freestanding ZrO2 membrane with (001) faces and 6 cation layers, derived from the polar oIII polymorph (Pca2_1), polar c axis, 2 H2O adsorbed on each surface per 27 Å² cell, surfaces labeled by the as-cut polarization | r2SCAN+rVV10 (remark: not checked against measurements; the film left that phase as it relaxed, and what it became depends on the search) | eff. coordination no., cation layer 1 from the positive-polarization side: 6.7 | eff. coordination no., cation layer 2 from the positive-polarization side: 6.7 | eff. coordination no., cation layer 3 from the positive-polarization side: 6.7 | eff. coordination no., cation layer 4 from the positive-polarization side: 6.7 | eff. coordination no., cation layer 5 from the positive-polarization side: 6.7 | eff. coordination no., cation layer 6 from the positive-polarization side: 6.7
InAs (F-43m) with Sc on 6.25% of the In sites (1.1×10²¹ cm⁻³), periodic array of neutral dopants, at the undoped r2SCAN+rVV10 lattice, no spin-orbit coupling | TASK on r2SCAN geometries (remark: not checked against measurements) | impurity potential seen by electrons 1.19 eV from E_C at a crystal momentum transfer of 1.03 Å⁻¹ (rms matrix element × V_cell): 95 eV Å³
InGaZnO4 (amorphous, quench rate = 3 K/ps), O atom (bonded to 3 In and 1 Ga; 3.61 Å from the defect) at interstitial H (charge -1; as a hydroxyl; nearest metals Zn at 2.5 Å, Zn at 2.6 Å, Ga at 2.7 Å, Zn at 2.8 Å and Ga at 3.2 Å) | DFT-r2SCAN (remark: not checked against measurements; a learned potential made the glass; metals trap two of the electrons, and in HSE06 such forms are almost never as stable as charge +1; includes a lasting rearrangement of the glass; without the cell's charged background, about 0.2 eV higher per unit of positive charge; with the core hole its sign may differ) | initial-state O 1s core-level binding energy shift relative to the O average in the defect-free film: 0.30 eV | change in the atom's initial-state O 1s binding energy on introducing the defect: -0.11 eV
initially bare Ni(111), after adsorbing 6.4 Cl per nm², 0.62 nm² cell | r2SCAN+rVV10 (remark: from a provisional projection) | mean Cl–Ni pair ICOHP at the fcc adsorption site (added Cl coordinated by 3 Ni): -1.53 eV | mean chlorine–nickel bond order from ICOBI for added chlorine bound to 3 nickel atoms in a face-centered cubic hollow site: 0.22
a-Al2O3 with a surface OH coverage of 7.2 per nm², SiH4 adsorbed, surface cell area 1.11 nm², p = 10 Pa | transition-state theory on ωB97M-V//r2SCAN+rVV10 (remark: not checked against measurements; includes a surface proton's move; one patch of a glass that a learned potential made; the slab has a lower form) | log10(equilibrium coverage) of the molecularly adsorbed species at 250 °C, as a fraction of sites and with reactions neglected: -6.4
the aqueous conversion of [Co(NCS)(H2O)5]⁺ (octahedral, quartet, ligand bound by 1 N) to [Co(NCS)(H2O)4]⁺ (trigonal bipyramidal, quartet, ligand bound by 1 N), balanced by liquid water; ligand, in any protonation state: thiocyanate | r2SCAN-D4/SMD//B3LYP-D4 with no outer waters (remark: not checked against measurements) | ΔG° at 25 °C: 16.7 kJ/mol
gas-phase electron-impact dissociative ionization e + MoO(OH) → Mo(OH)⁺ + O + 2e | CCSD(T)//ωB97X-D3(BJ) (remark: not checked against measurements; some of this molecule's thresholds have a large triples correction) | thermochemical threshold at 0 K: 14.36 eV
Rh (Fm-3m), randomly placed interstitial C atoms, 12.0 per 100 lattice sites, atoms at rest, averaged over directions | r2SCAN + Kubo-Greenwood on PBEsol geometries (remark: not checked against measurements) | ρ_0: 18.0 μΩ cm | concentration-normalised residual resistivity of the defects: 1.5 μΩ cm per % of sites
gaseous HI, name: hydrogen iodide | binary-encounter-Bethe (BEB) theory on Hartree-Fock orbitals with an ωB97M-V threshold (remark: not checked against measurements) | total ionization cross section at an incident electron energy of 12 eV: 0.704 Å² | total ionization cross section at an incident electron energy of 15 eV: 1.82 Å² | total ionization cross section at an incident electron energy of 20 eV: 3.42 Å² | total ionization cross section at an incident electron energy of 30 eV: 5.08 Å² | total ionization cross section at an incident electron energy of 50 eV: 5.95 Å² | total ionization cross section at an incident electron energy of 70 eV: 5.81 Å²
gas-phase reaction In(CH2Ph)Cl2 → InCl2 + CH2Ph | PBE0-D3(BJ) (remark: not checked against measurements) | BDE_298: 197.5 kJ/mol | reaction entropy at 298 K and 1 bar: 171 J/(mol K)
4H-SiC, point defect As_Si, 4H, Si(k) site, q = +1 | DFT-r2SCAN | on-site force constant of As along the softest direction: 28.8 eV/Å² | on-site force constant of As along the intermediate principal axis: 29.2 eV/Å² | largest eigenvalue of the on-site force-constant matrix of As: 29.2 eV/Å²
rhombohedral YOF, point defect Ti_i | DD-RSH-CAM (remark: a lower state may be missing; this method missed its lab check on levels) | PL FWHM (300 K, electron capture, initial charge +3): 0.76 eV
2H-WSe2 (P63/mmc), Mo on W's site, 2H polytype, at the measured lattice, charge 0, atom: Se with 1 Mo at 2.52 Å and 2 W at 2.52 Å, 2.5 Å from the defect | HSE06 ΔSCF on r2SCAN geometries (remark: such values missed their lab check, which had only other elements) | change in selenium 3d binding energy from its perfect-crystal value: -0.05 eV
Si(001)-2×1 with adsorbed H on all spectator sites, band of the rock of NH2 bonded to Ge (one mode per cell) at the reacting site after the step NH3(g) → NH2* + H* (at the two atoms of one dimer (bare Ge and bare Ge)), simulation cell of 2.4 nm² | DFT-PBEsol (remark: not checked against measurements; the product may have lower forms; rough, from few k-points) | infrared intensity per cell, sum of the two in-plane polarizations: 190 km/mol
bare TiN(100), pinacolborane adsorbed, 1.16 nm² cell | r2SCAN+rVV10 | change in surface dipole moment per simulation cell upon adsorption (positive when its positive end faces outward): 0.18 e Å | ΔWF upon adsorption: -0.32 eV | ZPE correction to E_ads: 0.01 eV | ΔS_ads (harmonic, 250 °C, 1 bar): -197 J/(mol K)
a-In–Ga–Zn–O with cation ratio In:Ga:Zn = 10:1:1, Ga atom (bonded to 4 O; 3.94 Å from the defect) at interstitial H (charge +1; as a hydroxyl; nearest metals In at 2.5 Å, In at 2.7 Å, Ga at 2.7 Å, In at 2.8 Å and In at 2.9 Å) | DFT-r2SCAN (remark: such values missed their lab check; a learned potential made the glass; includes a lasting rearrangement of the glass) | gallium-71 quadrupolar coupling C_Q: -11.6 MHz | EFG asymmetry parameter η: 0.31
amorphous HfO2 film on amorphous Al2O3, Al atom (bonded to 3 O at 1.81 to 1.86 Å and 1 Hf at 2.99 Å; 1.6 Å from the defect's centre; 0.2 Å into the amorphous HfO2 from the interface) at an O vacancy (charge -1; spin moment 1 μB; 1.7 Å into the amorphous HfO2 from the interface) in a stack | HSE06 ΔSCF (remark: atoms' shifts narrowly missed their lab check; one small model of the interface; the mean of any spin-split line; includes a wider rearrangement of the stack; the frozen core made Al's shifts 12% off in test molecules) | Al 2p chemical shift relative to the same atom in the absence of the defect: -1.84 eV
the Co adatom on Si-terminated fluorite CoSi2(111), ideal cut, lowest-energy termination | DFT-PBEsol (remark: not checked against measurements; a lower form of the defect may exist; this ideal face wouldn't be stable in equilibrium) | E_f,eff (300 °C, stoichiometric bulk reference): 1.03 eV
Pd2Si (P-62m), O hopping between interstitial positions | PBEsol on rescaled r2SCAN geometries (remark: not checked against measurements; reaching this path from the most stable site may cost more) | classical energy barrier to three-dimensional migration (no ZPE): 1.51 eV | activation energy for three-dimensional migration including r2SCAN zero-point energy: 1.54 eV
wurtzite GaN with Ca on 25% of the cation sites and Ta on 12.5% of the cation sites, stress-free, one quasi-random Ga30Ca12Ta6N48 cell | DFT-PBEsol (remark: not checked against measurements) | open-circuit longitudinal sound velocity along the c axis: 5.27 km/s
transition structure for formation of PtClI(CO)2 and SiH2ClI via gas-phase ligand exchange of PtCl2(CO)2 with SiH2I2, on the singlet surface | ωB97X-D3(BJ) | forming Si–Cl bond length: 2.50 angstrom | Si–Cl Mayer bond order (forming bond): 0.50
Al(C2H5)3_ads → Al(C2H5)2_ads + C2H5_ads on CuAl2(001) (θ phase, Al termination, 21.9 preadsorbed Cu/nm²), A = 1.46 nm² | harmonic transition-state theory on rev-vdW-DF2 (remark: this method missed its lab check on clean surfaces' barriers; the surface itself rearranges; the layer rearranges into a lower form than its reference; an adsorbed state may be short-lived; the layer has a lower arrangement that the search missed; counts from the reactant's rearranged layer; the layer is metastable; may be too fast, as any rise to the separated fragments isn't counted) | log10 of the rate constant of the forward reaction in s⁻¹ at 200 °C: 9.9 | log10 of the rate constant of the forward reaction in s⁻¹ at 300 °C: 10.5 | log10 of the rate constant of the forward reaction in s⁻¹ at 400 °C: 11.0
elementary step Co(PF3)2* + * → Co(PF3)* + PF3* on Co(0001) | r2SCAN+rVV10//rev-vdW-DF2 (remark: the same calculation in rev-vdW-DF2 missed its lab check; a bond is so stretched that an adsorbate may be little more than its pieces; a ligand is bound by another atom than usual; the saddle is mainly another motion than the bond's breaking; further bonds break past the saddle) | activation barrier relative to the adsorbed reactant: 0.14 eV
the gas-phase ion-pair formation e⁻ + BMe(OH) → BMe⁺ + OH⁻ + e⁻ | ωB97M-V//ωB97X-D3(BJ) (remark: not checked against measurements) | thermochemical threshold at 0 K: 12.16 eV